{"formula": "Ge4Se3S", "sg": "Pmn21", "case": "Br on Se's site", "xc": "r²SCAN, against HSE06's band edges", "donor transition level of the dopant below the conduction-band minimum [eV]": 0.05, "depth of the defect's deepest level from the nearer band edge [eV]": 0.05, "acceptor level above the VBM [eV]": 1.12}
{"formula": "chalcopyrite silver indium sulfide", "sg": "I-42d, tetragonal", "case": "Cl_S", "xc": "a hydrogen-like model (on r²SCAN+rVV10's band mass)", "remark": "a hydrogen-like estimate", "donor transition level of the dopant below the conduction-band minimum [eV]": 0.02, "depth of the defect's deepest level from the nearer band edge [eV]": 0.02}
{"formula": "CuCd2GaS4 (copper cadmium gallium sulfide)", "sg": "P2, monoclinic", "case": "In_Cd", "xc": "a hydrogen-like model (on r²SCAN's band mass)", "remark": "a hydrogen-like estimate", "donor transition level of the dopant below the conduction-band minimum [eV]": 0.02, "depth of the defect's deepest level from the nearer band edge [eV]": 0.02}
{"formula": "Ge5Si67As6", "sg": "Cm", "case": "P on Si's site", "xc": "a hydrogen-like model (on r²SCAN's band mass)", "remark": "a hydrogen-like estimate", "donor transition level of the dopant below the conduction-band minimum [eV]": 0.03, "depth of the defect's deepest level from the nearer band edge [eV]": 0.03}